Simulation summary

Compound, Space group, Method, Debye temperature ΘD from the average sound velocity [K]
ZnAs4, P21/c, MACE-MPA-0 (machine-learned potential), 233.1
Fe5Rh3, Im-3m, DFT-r2SCAN, 475.4
K5CsH4F2, C2/m, DFT-HSE06, 266.1
Ba2PN3, P-1, DFT-PBEsol, 316.8
Ca2YAgSe4, P2/m, DFT-PBEsol, 271.9
IrNb8, Fmmm, DFT-PBEsol, 343.1
Ga3Zn6Au3SrBa2, Fmm2, MACE-MPA-0 (machine-learned potential), 181.2
ordered Ba0.5Sr1.5Zn, C2/m, DFT-PBEsol, 130.2
Ni4PtPd4Co4, I4/m, PET-OMat-S (machine-learned potential), 366.8
Rh3InGaS2, R-3m, DFT-HSE06, 341.1
zinc metavanadate (ZnV2O6), Amm2, DFT-r2SCAN, 307.3
ordered HgSe0.25S0.75, Cm, Stillinger-Weber (force field), 192.3
TaIr, P4/mmm, DFT-PBEsol, 329.8
SnCoRuMn, F-43m, DFT-r2SCAN, 400.7
Sc2CoP, Amm2, DFT-r2SCAN, 488.3
CuLi2As, Cmcm, PET-MAD-S 1.6 (machine-learned potential), 345.4